Within PBEsol on r2SCAN geometries, the model's 9 N atoms bonded to five Ti and one Ta in the electrode in a stack of amorphous Ta2O5 film with TiN(001) top and bottom electrodes (remark: atoms' shifts narrowly missed their lab check; one small model of the interface) is found to have a mean initial-state N 1s BE shift vs. the mean BE inside the electrode of 0.20 eV, a min. initial-state N 1s BE shift vs. the mean BE inside the electrode of -0.01 eV and an upper end of the range of initial-state N 1s XPS shifts relative to the mean line within the electrode of 0.41 eV.
Ti on In's site next to a vacancy of In in bixbyite In2O3 in Ia-3 (on the In site with 6 O neighbours at a mean 2.18 Å and the In site with 6 O neighbours at a mean 2.19 Å, net spin 2 μB at charge +2 and 1 μB at charge +1) was studied in HISS + one-dimensional multiphonon theory with HSE06 coupling (remark: the same atoms are lower as another defect; the host also self-traps holes; the repulsion is overstated; such values missed their lab check badly, and real capture can be far faster), where its direct non-radiative multiphonon capture cross-section for holes at room temperature, defect initially in charge state +1 equals 1.7e-20 cm².
the dissociation of Ni(cyclo[C(CHCH3)CHCHCHCH])* into Ni* and cyclo[C(CHCH3)CHCHCHCH]* on the Al-terminated Ni2Al3(10-11) surface was studied in rev-vdW-DF2 (remark: this method puts whole depositions too far uphill), where its ΔrE for separately adsorbed species equals 0.60 eV.
Within LAK on r2SCAN geometries, an O atom (bonded to 1 In, 1 Ga and 2 Zn at 1.87 to 2.37 Å) in a-InGaZnO4 (cooling rate 3 K/ps) (quenched, defect-free, sample ID 6) (remark: such values missed their lab check; a learned potential made the glass) is found to have a C_Q(¹⁷O) of 2.80 MHz.
Within PBEsol on HSE06 geometries, S on Ge's site next to Si on Ge's site in diamond-cubic Ge in Fd-3m (at the measured lattice, charge +1, spin 1/2, about Cs symmetry, nucleus: Ge with 4 Ge at 2.42 to 2.44 Å, 2.42 Å from the atom with the most spin) is found to have an atomic spin population (Voronoi partitioning) of 0.028 electrons.
the gas-phase adduct of TaCl4F with HF preceding protonolysis to TaCl3F2 and HCl (total electron spin 0) was studied in ωB97X-D3(BJ), where its entropy relative to the separated reactants at 298 K and 1 bar equals -118.2 J/(mol K) and its overall charge on the first reactant's atoms by Hirshfeld (stockholder) partitioning equals -0.14 e.
Within RPBE on rescaled PBEsol geometries, Cl atom adsorption on the (111) surface of Rh in Fm-3m (close-packed B step (triangular riser) of the non-reconstructed (332) vicinal face, 12.3 Å terrace width, Cl line density 1 per 8.0 Å of step) (remark: the same calculation in r2SCAN+rVV10 missed its lab check) is found to have a step-edge binding energy Eb (most favourable terrace site to most favourable step site, positive for attraction to the step) of 0.31 eV, a change in step energy per unit length on moving Cl from the terrace to the step of -38 meV/Å, a dilute-limit Boltzmann estimate of log10(best step site occupancy/best terrace site occupancy) at 25 °C of 5.2, a dilute-limit Boltzmann estimate of log10(best step site occupancy/best terrace site occupancy) at 200 °C of 3.3 and a dilute-limit Boltzmann estimate of log10(best step site occupancy/best terrace site occupancy) at 400 °C of 2.3.
The reaction Al-O + H2O → Al-OH + H-O of one molecule with one Al-O bond in amorphous-phase LaAlO3 (at one 1.76 Å bond picked for a low transition state and for a low product, with the attacked Al bonded to 4 O, and the leaving O to 2 Al and 1 La at angles of 95° and 121° to the bond, at the transition state) was studied in r2SCAN+rVV10 (remark: a learned potential made the glass; other bonds change too; the attacked bond doesn't fully break), where its imaginary frequency ν‡ with the rest of the glass network frozen equals 317 cm-1, its distance between the attacked Al and the leaving O equals 1.81 angstrom, its Al–O_mol distance at the attacked Al equals 2.53 angstrom, its interatomic distance between the reacting molecule's O and the migrating H equals 1.17 angstrom and its O(leaving)–H(transferred) distance equals 1.23 angstrom.
Within rev-vdW-DF2, an ordered monolayer of the thiol C10H5F17S (R-SH → RS* + ½ H2, R = 1H,1H,2H,2H-perfluorodecyl) on clean niobium (110) surface (molecules packed at 2.61 per nm², 1 to a cell) (remark: this kind of calculation missed its lab check) is found to have a coating thickness t (highest atom of the surface before coating to highest atom of the monolayer, H ignored) of 12.0 angstrom.
the transition state of the gas-phase protolysis YCp3 + CH3OH → Y(CH3O)Cp2 + CpH (reaction path with 2S+1 = 1) was studied in ωB97X-D3(BJ), where its length of the forming H–C bond equals 1.32 angstrom and its forming-bond H-C Mayer BO equals 0.56.
Within r2SCAN with a full core hole, an O atom (neighbours Ga at 1.91 Å (which has 4 O), Ga at 1.97 Å (5 O), In at 2.23 Å (5 O), In at 2.26 Å (5 O); 2.9 Å from the defect) at an O vacancy (charge +2; the missing O was bonded to 2 In and 1 Ga; nearest metals Ga at 1.8 Å, In at 2.5 Å, In at 2.6 Å, In at 2.9 Å and In at 3.4 Å) in amorphous In-Ga oxide (In:Ga = 2:1) (remark: such values missed their lab check; a learned potential made the glass; includes a lasting rearrangement of the glass) is found to have a shift in the O K-edge absorption threshold with respect to the same atom without the defect of -0.22 eV and a change in oxygen K-edge X-ray absorption centroid energy from that of the same atom without the defect of 0.18 eV.
Within LAK with a full core hole on r2SCAN geometries, an O atom (neighbours Ga at 1.87 Å (which has 4 O), Zn at 1.99 Å (4 O), Zn at 2.05 Å (5 O), Zn at 2.06 Å (4 O)) in amorphous ternary oxide containing gallium and zinc in a mole ratio of 1 to 5 (pristine structure from quench run 5, 1 eV line broadening, absolute energy scale set by the measured peak of ZnO) (remark: not checked against measurements; a learned potential made the glass) is found to have a σ_peak (O K-edge absorption, 1st of 3 peaks) of 1.12 Mb, a peak absorption cross section at the oxygen K edge (2nd peak out of 3) of 0.96 Mb and an absolute height of the 3rd of 3 oxygen K-edge absorption peaks of 0.48 Mb.